{"compound": "Ta5Co3B", "space_group": "P63/mcm, No. 193", "method": "DFT (PBE)", "magnetic moment [μB/atom]": 0.00}
{"compound": "PaN2", "space_group": "P21/c, No. 14", "method": "r2SCAN meta-GGA", "magnetic moment [μB/atom]": 0.00}
{"compound": "TlCaI3", "space_group": "Pm-3m, No. 221", "method": "r²SCAN+rVV10", "magnetic moment [μB/atom]": 0.00}
{"compound": "Ba2ScO3I", "space_group": "P4/nmm, No. 129", "method": "r²SCAN+rVV10", "magnetic moment [μB/atom]": 0.00}
{"compound": "BeZr6I12", "space_group": "R-3", "method": "r²SCAN+rVV10", "magnetic moment [μB/atom]": 0.00}
{"compound": "Zn(OH)2·2H2O", "space_group": "C2, No. 5", "method": "r²SCAN+rVV10", "magnetic moment [μB/atom]": 0.00}
{"compound": "TmPt4In", "space_group": "F-43m, No. 216", "method": "DFT (PBE)", "remark": "4f moments left out", "magnetic moment [μB/atom]": 0.00}
{"compound": "Co2TeSe", "space_group": "P-6m2, No. 187", "method": "r²SCAN+rVV10", "magnetic moment [μB/atom]": 0.70}
{"compound": "CaSc2ThO6", "space_group": "Pmc21, No. 26", "method": "r2SCAN meta-GGA", "magnetic moment [μB/atom]": 0.00}
{"compound": "NaCuS2", "space_group": "P4/nmm, No. 129", "method": "r2SCAN meta-GGA", "magnetic moment [μB/atom]": 0.00}
{"compound": "BaAgAs", "space_group": "P-6m2", "method": "r2SCAN meta-GGA", "magnetic moment [μB/atom]": 0.00}
{"compound": "Cs3Fe2Cl9", "space_group": "R3m, No. 160", "method": "r²SCAN+rVV10", "magnetic moment [μB/atom]": 0.00}
{"compound": "V4Si2O11", "space_group": "P1", "method": "PBE+U", "remark": "the magnetic order is undecided", "magnetic moment [μB/atom]": 0.00}
{"compound": "AgMnF6", "space_group": "P-1, No. 2", "method": "r²SCAN+U", "magnetic moment [μB/atom]": 0.25}
{"compound": "Gd2ThO2N2", "space_group": "R-3m, No. 166", "method": "r2SCAN meta-GGA", "magnetic moment [μB/atom]": 0.00}
{"compound": "KInSe2", "space_group": "I-42d, No. 122", "method": "HSEsol", "magnetic moment [μB/atom]": 0.00}
{"compound": "Mn2SiO6", "space_group": "P42/mnm", "method": "r2SCAN meta-GGA", "magnetic moment [μB/atom]": 0.00}
{"compound": "Sn3(PO4)F3", "space_group": "R3, No. 146", "method": "DFT (PBE)", "magnetic moment [μB/atom]": 0.00}
{"compound": "LiYPtGe", "space_group": "F-43m", "method": "DFT (PBE)", "magnetic moment [μB/atom]": 0.00}
{"compound": "MnAs2S4", "space_group": "C2/c, No. 15", "method": "r²SCAN+rVV10", "magnetic moment [μB/atom]": 0.00}
{"compound": "Ni3I2O12", "space_group": "P-3", "method": "r2SCAN meta-GGA", "magnetic moment [μB/atom]": 0.00}
{"compound": "strontium lutetium oxide", "space_group": "Cmcm, No. 63", "method": "DFT (PBE)", "magnetic moment [μB/atom]": 0.00}
{"compound": "Na2VIO7", "space_group": "Pmna, No. 53", "method": "r²SCAN+U", "magnetic moment [μB/atom]": 0.00}
{"compound": "Ba2NiWO6", "space_group": "Fm-3m", "method": "DFT (PBE)", "magnetic moment [μB/atom]": 0.00}